DFT results

When La4CoAg2 (space group C2/m, monoclinic) is calculated with GGA-PBEsol, the density of states within about 0.2 eV of the Fermi energy is 0.915 states/eV per atom, the Hill shear modulus is 12.84 GPa, the isotropic Young's modulus in the Voigt–Reuss–Hill (VRH) scheme is 34.87 GPa, the Poisson's ratio from the Hill-averaged bulk and shear moduli is 0.358, the longitudinal wave speed cL in a polycrystal is 2.797 km s⁻¹ and the vt (polycrystal) is 1.317 km s⁻¹.
When UFe2Ge2 (space group I4/mmm, tetragonal) (+2% [001] uniaxial strain) is calculated with GGA-PBEsol (remark: doubtful), the density of states within about 0.2 eV of the Fermi energy is 1.409 states/eV per atom, the maximum local spin moment is 1.464 Bohr magnetons and the elastic strain energy is 3.721 meV per atom.
When Ti5Co3 (space group P4/mmm, tetragonal) (pressure: 12 GPa) is calculated with GGA-PBEsol, the density of states within about 0.2 eV of the Fermi energy is 0.854 states/eV per atom, the spin polarisation in the vicinity of the Fermi level is 0.58 % and the maximum local spin moment is 0.261 Bohr magnetons.
We ran r2SCAN+SOC on Si (space group R-3m, rhombohedral) and found that its density of states within about 0.2 eV of the Fermi energy is 0.385 states/eV per atom.
We ran SOGGA on ordered InSn0.5Ge0.5Se2 (space group P2/m, monoclinic) and found that its density of states within about 0.2 eV of the Fermi energy is 0.443 states/eV per atom.
We ran vdW-DF2 on SnPdTe3Se (space group P3m1, trigonal) and found that its density of states within about 0.2 eV of the Fermi energy is 0.438 states/eV per atom.
When BaMg2La (space group Fm-3m, cubic) is calculated with PBEsol+SOC, the density of states within about 0.2 eV of the Fermi energy is 1.094 states/eV per atom.
When Ca4RhAl3 (space group Pmm2, orthorhombic) (constrained to the Ca4RhGa3 lattice) is calculated with r2SCAN meta-GGA, the density of states within about 0.2 eV of the Fermi energy is 0.558 states/eV per atom.
When CSe2 (space group P-3m1) is calculated with HSE06 hybrid DFT, the density of states within about 0.2 eV of the Fermi energy is 0.501 states/eV per atom and the average Fermi velocity is 6.908 10⁵ m/s.
When SrY2S3 (space group Immm) is calculated with rSCAN, the density of states within about 0.2 eV of the Fermi energy is 0.348 states/eV per atom.
When RbMnSe2 (space group I-4m2) is calculated with PBEsol+SOC, the density of states within about 0.2 eV of the Fermi energy is 0.458 states/eV per atom, the maximum local spin moment is 3.675 Bohr magnetons and the maximum absolute site-resolved orbital moment m_orb is 0.039 Bohr magnetons.
We ran r2SCAN meta-GGA on Gd2C (space group R-3m, rhombohedral) (-1% [0001] uniaxial strain) and found that its density of states within about 0.2 eV of the Fermi energy is 0.438 states/eV per atom, its average Fermi velocity is 3.385 10⁵ m/s, its spin polarisation in the vicinity of the Fermi level is 4.79 %, its maximum local spin moment is 7.181 Bohr magnetons, its elastic strain energy is 0.533 meV per atom and its uniaxial stress σ (positive in tension) is -0.613 GPa.